First-principles data

At the PBEsol level, the band of the O-H stretch of weakly hydrogen-bonded OH bonded to Si (one mode per cell) at the reacting site before the step Ge-O-H* + Hf(NMe2)4 → Ge-O-Hf(NMe2)3* + HNMe2 (earlier: GeCl4 binds at O-H and loses Cl as HCl, then H2O replaces the grafted group's Cl with OH, releasing HCl (three times)) on α-cristobalite SiO2(101) surface with 4.9 single silanol groups per nm² (computational cell 1.6 nm² in area) (remark: not checked against measurements; rough, from few k-points) shows a sum of the two in-plane components of the infrared intensity per cell of 320 km/mol.
At the r²SCAN+rVV10 level, the band of the torsion of CH3 bonded to three Ru (one mode per cell) at the reacting site after the step AlMe3 → AlMe2* + Me* on Ru(0001) with 0.25 ML of O in hcp hollows, (2×2) (computational cell 1.0 nm² in area) (remark: not checked against measurements; the product may have lower forms) shows an out-of-plane IR intensity per cell of 0.0 km/mol.
According to r²SCAN+rVV10, the band of the rock of SiH2 bonded to two O (mixed with the skeletal bend at SiH2 bonded to two O; one mode per cell) at the reacting site after the step O-SiH2(NEt2)* + H2O → O-SiH2(OH)* + HNEt2 (earlier: SiH2(NEt2)2 binds at O-H and loses NEt2 as HNEt2) on amorphous InGaZnO4 with 6.9 OH/nm² (computational cell 1.2 nm² in area) (remark: not checked against measurements; one small patch, and a learned potential made the glass; the product may have lower forms) has an out-of-plane IR intensity per cell of 54 km/mol.
At the PBEsol level, the band of the scissor of NH2 bonded to Hf (mixed with the scissor of NH2 bonded to Hf and Si; 2 modes per cell) at the reacting site after the step N-HfCl2(NH2)* + NH3 → N-HfCl(NH2)2* + HCl (earlier: HfCl4 binds at N-H and loses Cl as HCl, then NH3 replaces the grafted group's Cl with NH2, releasing HCl) on β-phase Si3N4 (0001) surface with areal densities of 6.0 NH2/nm² and 6.0 NH/nm² (computational cell 1.5 nm² in area) (remark: not checked against measurements; the product may have lower forms) shows an out-of-plane IR intensity per cell of 25 km/mol.
At the r²SCAN+rVV10 level, the band of the symmetric Mo-F stretch of F bonded to Ir and Mo (mixed with the Ir-Mo stretch of Mo bonded to five F and Ir; skeletal bend at Mo bonded to five F and Ir; the lower in wavenumber of 2 such; one mode per cell) at the reacting site after the step MoF6 → MoF5* + F* on clean Ir(111) (computational cell 1.0 nm² in area) (remark: not checked against measurements; the product may have lower forms) shows an out-of-plane IR intensity per cell of 10 km/mol.
At the r²SCAN+rVV10 level, the band of the Si-Cl stretch of Cl bonded to Si (one mode per cell) at the reacting site after the step HfCl4 → HfCl3* + Cl* on bare buckled-dimer Si(100)-p(2×2) surface (computational cell 1.2 nm² in area) (remark: not checked against measurements; the product may have lower forms) shows an out-of-plane IR intensity per cell of 17 km/mol.
At the PBEsol level, the band of the rock of NH2 bonded to Al and Hf (mixed with the antisymmetric Al-N stretch of NH bonded to three Al; one mode per cell) at the reacting site after the step N-H* + N-Hf(NH2)3* → (N)2Hf(NH2)2* + NH3 (earlier: HfCl4 binds at N-H and loses Cl as HCl, then NH3 replaces the grafted group's Cl with NH2, releasing HCl (three times)) on NH2/H-terminated AlN(10-10) (one NH2 on each surface Al, one H on each surface N) (computational cell 0.9 nm² in area) (remark: not checked against measurements; the product may have lower forms) shows an out-of-plane IR intensity per cell of 0.1 km/mol.
At the PBEsol level, the band of the bend of OH bonded to two Al and Hf (the higher in wavenumber of 2 such; 2 modes per cell) at the reacting site before the step O-H* + O-Hf(OH)3* → (O)2Hf(OH)2* + H2O (earlier: HfCl4 binds at O-H and loses Cl as HCl, then H2O replaces the grafted group's Cl with OH, releasing HCl (three times)) on hydroxylated α-Al2O3(0001) surface with 15.3 bridging OH groups per nm² (computational cell 1.4 nm² in area) (remark: not checked against measurements) shows an out-of-plane IR intensity per cell of 74 km/mol.